First-principles data

Crystal, Symmetry, Theory, E_form [eV atom⁻¹]
Sc3ZrC2Te2, P3m1, r2SCAN meta-GGA, -1.02